Simulation summary

- free pair of neutral fluorine and calcium atoms, lowest electronic state found, relative to the separate atoms: scalar-relativistic PBE0 (remark: not checked against measurements) two-body interaction energy at 0.4 Å separation 841.9 eV, two-body interaction energy at 0.45 Å separation 631.5 eV, two-body interaction energy at 0.5 Å separation 471.0 eV, two-body interaction energy at 0.6 Å separation 257.8 eV, two-body interaction energy at 0.7 Å separation 143.4 eV, two-body interaction energy at 0.8 Å separation 82.63 eV
- amorphous InGaZnO₄ (a-InGaZnO₄), Zn atom (bonded to 3 O; to 4 O without the defect; 2.67 Å from the defect) at an O vacancy holding two H (charge +2; as one H on metal and a hydroxyl; the missing O was bonded to 2 In and 1 Zn; nearest metals In at 2.0 Å, In at 2.3 Å, Zn at 2.7 Å, Ga at 3.4 Å and Ga at 3.6 Å): DFT-r2SCAN (remark: such values missed their lab check; a learned potential made the glass; the structure isn't a minimum in HSE06) ⁶⁷Zn quadrupole coupling C_Q (eQV_zz/h) 50.9 MHz, EFG asymmetry parameter η 0.34
- gas-phase dissociation i-C3F7CN → (CF3)2CCN + F, parent molecule: heptafluoroisobutyronitrile: ωB97M-V//ωB97X-D3(BJ) (remark: not checked against measurements) bond dissociation energy (BDE) at 0 K 4.16 eV
- 4H-CSi (P6₃mc, no. 186), substitutional Sr impurity at the C site, on the 2a site with 4 Si neighbours at a mean 1.89 Å: G0W0 from r²SCAN + r²SCAN relaxation energies (remark: a charge may not be stable; an unsure finite-size correction; the host's gap may be too narrow; not converged with the cell's size; not checked against measurements) (5+/4+) thermodynamic transition level above the valence band edge 0.05 eV
- H-covered Si(001)-2×1, strained by −1.5% in its plane, reaction Si2H6(g) + H* → SiH3* + SiH4(g) (exchange with a surface group; the molecule's Si atom gives one of its own H atoms to the leaving group, and takes the surface's) at a surface Si atom, 2.29 nm² cell: transition-state theory on HSE06-D3(BJ)//r²SCAN+rVV10 (remark: not checked against measurements) log rate (base 10, s⁻¹ per free site) with the gas at 1 Torr as the initial state, at 400 °C -8.1, log rate (base 10, s⁻¹ per free site) with the gas at 1 Torr as the initial state, at 600 °C -5.6, log rate (base 10, s⁻¹ per free site) with the gas at 1 Torr as the initial state, at 800 °C -4.0, log rate (base 10, s⁻¹ per free site) with the gas at 1 Torr as the initial state, at 1000 °C -2.9, log10(k/s⁻¹) from the adsorbed state at 400 °C -1.0, log10(k/s⁻¹) from the adsorbed state at 600 °C 2.2
- Ga-Zn-O in the amorphous phase (Ga:Zn at. ratio 5:1), O atom (bonded to 3 Ga; to 2 Ga and 1 Zn without the defect; 3.54 Å from the defect) at interstitial H (charge +1; as a hydroxyl; nearest metals Ga at 2.3 Å, Ga at 2.4 Å, Ga at 2.5 Å, Ga at 2.5 Å and Ga at 3.1 Å): DFT-r2SCAN (remark: such values missed their lab check; a learned potential made the glass) ¹⁷O quadrupolar coupling constant C_Q 4.72 MHz, EFG asymmetry parameter η 0.57
- bare Mo(110), C atom (bonded to 3 H and N; one of 2 alike) of intact adsorbed 1,3-dimethylimidazol-2-ylidene, coverage 0.89 per nm²: PBEsol ΔSCF on r²SCAN+rVV10 geometries (remark: its lab check passed, but had no case like this) carbon 1s electron binding energy below the Fermi level after calibration against a single experimental peak 286.02 eV
- Si₃Ge in the P-4m2 structure with 6.25% substitution of Ge by Al (7.5×10²⁰ cm⁻³), ordered alloy, periodic array of neutral dopants, at the undoped r2SCAN lattice, no spin-orbit coupling: LAK on r²SCAN geometries (remark: not checked against measurements) energy of the conduction valley at 0.33 of the way from Γ to Z relative to the band edge (undoped host) 0.156 eV, change on doping in the energy of the conduction valley at 0.33 of the way from Γ to Z relative to the band edge -0.022 eV
- NH₂-functionalized α-cristobalite SiO₂(101) (4.9 groups nm⁻²), inhibitor layer of butanethiol (bound by BuSH + NH2* → C4H9S* + NH3), 1.63 nm² cell: optB88-vdW//r²SCAN+rVV10 (remark: r2SCAN+rVV10 missed its lab check on layers' densities and losses; the slab has a lower form; this layer may not form) reaction energy per added molecule from 3.7 to 4.3 per nm² -0.35 eV, reaction energy per added molecule from 4.3 to 4.9 per nm² -0.45 eV
- HCl adsorbed on the bare (0001) facet of Co, coverage 1.19 per nm², reacted: split into Cl (on Co) and H (on Co), 1 Cl-H bond opened: r²SCAN+rVV10 (remark: this method missed its lab check; other products may be lower) reactive adsorption energy from the gas (negative if exothermic) -2.33 eV
- (Sr, W)-codoped t-ZrO₂ (P42/nmc) with dopants on 3.12% and 3.12% of cation sites, respectively, stress-free, one quasi-random Zr30SrWO64 cell: DFT-PBEsol (remark: the same calculation in r2SCAN+rVV10 missed its lab check; functionals disagree widely) εr^S (static, mean) 47.9, minimum principal value of the static relative permittivity tensor at fixed strain 22.4, intermediate principal low-frequency dielectric constant at constant strain, ionic plus electronic 57.3, maximum principal value of the clamped static dielectric tensor (constant strain) 64.0
- amorphous mixed oxide of indium, gallium and zinc in the atomic proportions 2:1:1, In atom (neighbours O at 2.09, 2.16, 2.17, 2.17, 2.19 and 2.59 Å; nearest metal Ga at 3.00 Å; 4.67 Å from the defect) at an O vacancy (charge +1; the missing O was bonded to 1 In, 1 Ga and 1 Zn; nearest metals Ga at 1.8 Å, In at 2.3 Å, Zn at 2.6 Å, Ga at 3.4 Å and Zn at 3.5 Å): LAK on r²SCAN geometries (remark: a learned potential made the glass; it may ionize in a larger cell; this form is never the stable one in HSE06) site-projected s spin magnetisation (PAW sphere) 0.002 electrons, p-orbital spin population in the atom's PAW sphere 0.000 electrons, d component of the site-projected spin magnetisation (PAW sphere) 0.000 electrons
- Al-terminated P3̄m1-Pt₂Al₃(0001) surface, atomically flat and clean, cut with its top layer 0.97 Å above the next (Pt) layer, primitive surface cell: LAK + Boltzmann transport (remark: the same calculation in r2SCAN missed its lab check on pure metals) diffusivity of surface scattering, 1 - p (0 if perfectly specular) 0.084, Δρ·d per surface, thick-film limit 1.74 μΩ cm nm, non-specularity 1 − p of electron scattering, unrelaxed geometry (0 if specular) 0.079, excess resistivity × film thickness per surface, thick-film limit, assuming completely diffuse surface scattering 20.66 μΩ cm nm
- amorphous mixed oxide of indium, gallium and zinc in the atomic proportions 1:4:1, O atom (bonded to 3 Ga at 1.83 to 2.16 Å), defect-free, quenched sample 1: r²SCAN with semicore states (remark: such values missed their lab check; a learned potential made the glass) ¹⁷O quadrupolar coupling constant C_Q -4.55 MHz
- aqueous-phase oxidation by the HO₂⁻ anion of the Ge–H bond in SiGe modeled as a Ge(SiH₃)₂(OH)–H cluster, 3 further explicit waters, etchant at 1 mol/L, an alternative to the lowest path found, one-step oxidation: ωB97M-V/C-PCM//B3LYP-D4 (remark: this method missed its lab check; probably too high, as this functional overestimates saddles with a long O-O bond; ωB97M-V's barriers for Ge and SiGe are far above those from measured etch rates) Gibbs free energy of activation ΔG‡ at 25 °C for the greatest climb from the reactants or any previously reached minimum 132.6 kJ mol⁻¹
- the aqueous oxidation of the Ga-P bond of Ga(OH)2(H2O)-PH2 (a cluster model of GaP) by H2O2, 3 further explicit waters, etchant at 1 mol/L, multistep oxidation: DLPNO-CCSD(T)/CBS//B3LYP-D4 plus ωB97M-V/SMD solvation (remark: this method missed its lab check; includes the metal's uptake of water; the metal may hold too few waters) G(reactant complex) − G(separated reactants) at 25 °C 0.7 kJ mol⁻¹, Gibbs energy of the first transition state relative to the separated reactants (P-O forms, O-O breaks and 2 H transfers, 25 °C) 98.2 kJ/mol, Gibbs energy of the first intermediate relative to the separated reactants (with the bond whole and no new group other than water on the metal after the oxidant has split, 25 °C) -319.4 kJ/mol, relative free energy of TS2 at 25 °C (Ga-O bond formation, separated reactants taken as zero) -300.0 kJ mol⁻¹, Gibbs energy of the second intermediate relative to the separated reactants (with the bond whole and a new group other than water on the metal after the oxidant has split, 25 °C) -308.0 kJ/mol, Gibbs energy ΔG of the post-reactive complex relative to the reactants at infinite separation (25 °C) -341.8 kJ mol⁻¹